Calculated properties

Task: estimate the r2SCAN result for an In atom (bonded to 6 O; 3.66 Å from the defect) at interstitial H (charge +1; as a hydroxyl; nearest metals In at 2.4 Å, In at 2.4 Å, In at 2.7 Å, Ga at 2.7 Å and Ga at 2.9 Å) in a-In-Ga-O (cation ratio In:Ga = 2:1) (remark: such values missed their lab check, which had only other elements; a learned potential made the glass).
Answer: quadrupole coupling C_Q of ¹¹⁵In 153 MHz and field-gradient asymmetry η 0.64

Q: What does r²SCAN on r²SCAN+rVV10 geometries give for one N2 molecule in a-InGaZnO4 (site of lowest insertion energy in one supercell, nearest atom of the unperturbed glass 1.25 Å from its center, tightest contact N–In 2.45 Å) (remark: not checked against measurements; a learned potential made the glass; bonds of the glass change)?
A: The solution energy (from the free gas, negative if bound) is 1.48 eV.

Q: What does r²SCAN on HSE06 geometries give for a Ga–Cu defect pair (Ga_Si–Cu_i) in α-quartz SiO2 (charge -1, spin 1/2, about C1 symmetry, nucleus: O with 2 Si at 1.61 to 1.69 Å, 2.77 Å from the atom with the most spin) (remark: this charge is never the stable one; in a test radical the isotropic part was over 25% off the all-electron value)?
A: The isotropic ¹⁷O hyperfine coupling a is -90.0 MHz and the axial ¹⁷O hyperfine coupling b (A∥ = a + 2b) is -17.7 MHz.

Task: estimate the r²SCAN ΔSCF on r²SCAN+rVV10 geometries result for a C atom (in C4H9O; bonded to 3 H and C; one of 3 alike) of reacted tBuOH (split into C4H9O (on Hf) and H (on O)) on bare monoclinic HfO2(-111) (coverage 0.76 per nm²) (remark: not checked against measurements; other products may be lower).
Answer: core-level C 1s binding-energy shift (relative to C bonded to 3 H and C in gaseous tBuOH) -0.53 eV, initial-state part of the C 1s shift (relative to C bonded to 3 H and C in gaseous tBuOH) 0.58 eV and final-state (screening) part of the C 1s shift (relative to C bonded to 3 H and C in gaseous tBuOH) -1.11 eV

Task: estimate the r2SCAN result for the Sc_Al substitution in the Mo(110)/amorphous Al2O3/Mo(110) sandwich containing 6.2 extra O per nm² (2.4 Å from the outermost electrode plane at interface 1, site bonded to 5 O, 8.9×10¹³ cm⁻²) (remark: one site in one model; only its sign was checked against measurements).
Answer: shift of the electron barrier (positive if the effective work function rises) 0.05 eV

Task: estimate the r²SCAN+rVV10 result for Ru(EtCp)2 adsorbed on bare Cu(100) (coverage 0.99 per nm², intact) (remark: partly dissociated, with a bond stretched by over 18%).
Answer: deformation energy of the surface 0.14 eV, deformation energy of the adsorbate 5.68 eV, interaction energy of the deformed adsorbate and surface -7.02 eV and nonlocal dispersion term of the adsorption energy -1.20 eV

Q: What does DD-PBE0 on HSE06 geometries give for Sn on Al's site in wurtzite AlN in P63mc (charge 0, spin 1/2, about Cs symmetry, nucleus: Al with 4 N at 1.89 to 1.90 Å, 5.22 Å from the atom with the most spin) (remark: this charge is never the stable one; rough, as it's sensitive to the k-mesh; the isotropic part lacks core polarization)?
A: The isotropic ²⁷Al hyperfine coupling a is 9.99 MHz and the axial ²⁷Al hyperfine coupling b (A∥ = a + 2b) is 0.32 MHz.

Task: estimate the r2SCAN result for a free-standing [0001] nanowire (d = 0.86 nm) of Cu2Al3 in P-3m1 (20 atoms per unit cell, composition Al12Cu8).
Answer: share of the bulk's bonds lost in the ideal cut (bonds of up to 3 Å) 29 % and share of undercoordinated atoms in the ideal cut 75 %

Q: What does DD-r²SCAN give for a Ca–Ge defect pair (Ca_Al–Ge_Al) in α-Al2O3 (charge-state-specific ground-state geometry) (remark: not checked against measurements)?
A: The relaxation volume (charge +2, Fermi level at the valence band top) is 14.8 Å³ and the relaxation volume (charge +2, Fermi level at the conduction band bottom) is 30.9 Å³.

Task: estimate the HSE06 result for W on Ge's site in diamond-cubic Ge in Fd-3m (at the measured lattice, charge -1, spin 1/2, about D2d symmetry, nucleus: Ge with 4 Ge at 2.44 to 2.46 Å, 4.01 Å from the atom with the most spin, mean of 8 alike) (remark: the isotropic part lacks core polarization).
Answer: isotropic ⁷³Ge hyperfine coupling a -0.96 MHz and axial ⁷³Ge hyperfine coupling b (A∥ = a + 2b) -0.17 MHz

Q: What does ωB97X-D3(BJ) give for gaseous ScH2Cl?
A: The dipole moment is 0.85 D.

Q: What does r²SCAN+rVV10 give for the band of the antisymmetric deformation of CH3 bonded to N (8 modes per cell) at the reacting site before the step N-Hf(NH2)(NMe2)2* + NH3 → N-Hf(NH2)2(NMe2)* + HNMe2 (earlier: Hf(NMe2)4 binds at N-H and loses NMe2 as HNMe2, then NH3 replaces the grafted group's NMe2 with NH2, releasing HNMe2) on (0001)-oriented β-Si3N4 with 6.0 NH2 and 6.0 NH surface species per nm² (in-plane cell area of 1.5 nm²) (remark: such values missed their lab check in r2SCAN+rVV10)?
A: The harmonic wavenumber (intensity-weighted mean) is 1472 cm-1 and the harmonic wavenumber with D in place of H is 1061 cm-1.

Q: What does rev-vdW-DF2//r²SCAN+rVV10 give for Sn(NMe2)4 adsorbed on fluorinated bixbyite Y2O3(111), with 3.1 bridging F per nm² (molecular adsorption, coverage 0.52 nm⁻²) (remark: not checked against measurements)?
A: The adsorption energy (negative if bound) is -1.88 eV.

Task: estimate the LAK with a full core hole on r²SCAN geometries result for an O atom (neighbours Ga at 1.84 Å (which has 4 O), Ga at 1.95 Å (5 O), Ga at 2.06 Å (5 O); 3.13 Å from the defect) at an O vacancy (charge 0; the missing O was bonded to 1 In, 1 Ga and 1 Zn; nearest metals Ga at 1.5 Å, In at 1.6 Å, Zn at 2.2 Å, Ga at 3.3 Å and Ga at 3.6 Å) in non-crystalline In–Ga–Zn oxide with [In]:[Ga]:[Zn] = 1:4:1 (remark: such values missed their lab check; a learned potential made the glass).
Answer: shift of the onset of the O K-edge absorption (relative to the same atom without the defect) 0.10 eV and shift of the centroid of the O K-edge absorption (relative to the same atom without the defect) 0.14 eV

Q: What does optB88-vdW//rev-vdW-DF2 give for dissociation of adsorbed HCOOH into adsorbed HCO and OH on Ru(10-15) with 1.8 ethylcyclopentadienyl (EtCp) per nm² already adsorbed (in-plane cell area 1.69 nm²) (remark: the same calculation in rev-vdW-DF2 missed its lab check on clean surfaces' barriers)?
A: The reverse activation barrier from the separately adsorbed products is 1.26 eV.

Task: estimate the harmonic transition-state theory on optB88-vdW//rev-vdW-DF2 result for the reaction Zn(C2H5)2* → Zn(C2H5)* + C2H5* on Ir(111) precovered with 2.5 Me-amd per nm² (1.61 nm² cell, Me-amd: N,N'-dimethylacetamidinate) (remark: the same calculation in rev-vdW-DF2 missed its lab check on clean surfaces' barriers; the saddle is mainly another motion than the bond's breaking; may be too fast, as any rise to the separated fragments isn't counted).
Answer: log10 of the reaction probability per collision from the gas (300 °C, if the layer doesn't block it) 0.0

Task: estimate the HSE06 result for vanadium (V, which isn't a vacancy) on Si's site next to interstitial H in 4H-SiC in P63mc (4H polytype, charge +1, spin 1/2, on the quasi-cubic site of Si, about C1 symmetry, nucleus: C with 3 Si at 1.87 to 1.88 Å and 1 V at 1.92 Å, 1.92 Å from the atom with the most spin).
Answer: isotropic ¹³C hyperfine coupling a -14.5 MHz, axial ¹³C hyperfine coupling b (A∥ = a + 2b) 2.27 MHz, net spin on the atom (in its Voronoi cell) -0.010 electrons, net s spin on the atom (in its PAW sphere) -0.002 electrons and net p spin on the atom (in its PAW sphere) -0.013 electrons

Task: estimate the HISS result for Te on Si's site next to interstitial O in diamond cubic Si in Fd-3m (net spin 0 μB at charge +2 and 1 μB at charge +1) (remark: from an extrapolated curve; such barriers missed their lab check, and real ones can be far lower).
Answer: classical capture barrier from the configuration-coordinate curves (electron capture at charge +2) 1.19 eV

Q: What does HSE06 give for Li on Ga's site next to P on N's site in wurtzite GaN in P63mc (charge -1, spin 1/2, about C3v symmetry, nucleus: Ga with 4 N at 1.89 to 1.97 Å, 3.62 Å from the atom with the most spin, mean of 6 alike)?
A: The quadrupole coupling eQVzz/h of ⁶⁹Ga is -20.2 MHz, the field-gradient asymmetry η is 0.30, the net spin on the atom (in its Voronoi cell) is -0.002 electrons, the net s spin on the atom (in its PAW sphere) is -0.001 electrons and the net p spin on the atom (in its PAW sphere) is -0.001 electrons.

Q: What does RPBE ΔSCF on r²SCAN+rVV10 geometries give for a C atom (in CO; bonded to O, and to Al of the surface) of reacted CO2 (split into O (on Al) and CO (on Al)) on pristine aluminum (111) substrate (0.91 nm⁻² coverage) (remark: its lab check passed, but had no case like this; other products may be lower)?
A: The core-level C 1s binding energy (from the Fermi level, calibrated to one measured line) is 285.62 eV.

Q: What does HSE06 give for Ag at an interstitial site (Ag_i) in ζ-Nb2O5 (remark: a lower state may be missing; less sure for a partly filled d or f shell; a charge may not be stable; the host's gap is unsure; this method missed its lab check)?
A: The transition level above valence band (+4/+3) is 0.63 eV, the transition level below conduction band (+4/+3) is 3.45 eV, the transition level above valence band (+3/+2) is 1.10 eV, the transition level below conduction band (+3/+2) is 2.98 eV, the transition level above valence band (+2/+1) is 1.23 eV and the transition level below conduction band (+2/+1) is 2.85 eV.

Task: estimate the r2SCAN result for a Si vacancy near the interface of a pseudomorphically strained Si layer on Si0.75Ge0.25(001) (distance 7.6 Å into Si0.75Ge0.25 from interface 1, 1 Ge + 3 Si coordinated site, EF at VBM of Si0.75Ge0.25, elemental Si reference) (remark: one site in one model; a broken-symmetry spin state; not checked against measurements).
Answer: formation energy (charge 0) 3.74 eV

Task: estimate the r²SCAN+rVV10 result for the etch step *OH + *OH → *O + H2O(g) (H2O forming from OH and a neighbouring OH; once the site has reacted with 2 HCl) on bare β-Ga2O3(010) (1.37 nm² cell) (remark: the initial surface may have a lower form; the surface is metastable, as it has a lower form).
Answer: zero-point correction to the reaction energy (to the separated products) -0.11 eV

Task: estimate the harmonic transition-state theory on RPBE//rev-vdW-DF2 result for the reaction SiH3CH3* → CH3* + SiH3* on Si-terminated IrSi(011) (axes b < a < c) precovered with 4.4 PF3 per nm² (in-plane cell area 1.57 nm²).
Answer: log10 of the reaction probability per collision from the gas (300 °C, if the layer doesn't block it) -31.7